Simulation summary

Task: estimate the r2SCAN+D3(BJ) result for a neutral Ru vacancy in RuCu5 [C2/m] (30-atom cell).
Answer: near-Fermi-level density of states (DOS, window half-width ≈ 0.4 eV) 0.547 states/eV per atom

Q: What does r2SCAN give for Li substituting for Ni in Pt3NiCuAl3 [R3] (1 in 4)?
A: The substitution energy is -0.06 eV.

Task: estimate the r2SCAN result for Ir substituting for Ge in stannite Cu2ZnGeSe4 [I-42m] (1 in 4).
Answer: substitution energy 1.74 eV

Task: estimate the r2SCAN result for La2W2O9 [P-1].
Answer: enthalpy of formation -3.03 eV per atom
Measurements on it find a formation enthalpy of -3707 kJ/mol, or -2.955 eV/atom.

Q: What does r2SCAN+rVV10 give for Ga3P2As(001) [C2/m] (film thickness 10.0 Å) (remark: doubtful: it includes the strain energy of another functional's geometry)?
A: The surface energy γ is 1.22 J/m².

Q: What does HSE06 give for Bi substituting for Sn in La4Ag3Sn [I4/mmm] (1 in 4)?
A: The near-Fermi-level density of states (DOS, window half-width ≈ 0.4 eV) is 0.818 states/eV per atom.

Task: estimate the HSE06 result for In5GaN3PAs2 [Cm].
Answer: near-Fermi-level density of states (DOS, window half-width ≈ 0.4 eV) 0.074 states/eV per atom

Task: estimate the HSE12s result for a neutral C vacancy (next to 6 W) in NbWAlC [P-3m1] (32-atom cell).
Answer: near-Fermi-level density of states (DOS, window half-width ≈ 0.4 eV) 0.294 states/eV per atom